NiIrAu (P4/nmm) was studied in DFT-r2SCAN, where its resistivity times mean free path along worst axis equals 19.0 ×10⁻¹⁶ Ω m². URu₄B₄ (I4₁/acd) was studied in DFT-r2SCAN, where its resistivity times mean free path along worst axis equals 695 ×10⁻¹⁶ Ω m².